Computed values

r2SCAN meta-GGA gives MgCu2TiTe4 (space group Pmm2) a total-energy difference E − E(ordered I-42m) of 30.75 meV per atom.
r2SCAN meta-GGA gives Cu2CdTiSe4 (space group Pmm2) a total-energy difference E − E(ordered I-42m) of 36.60 meV per atom.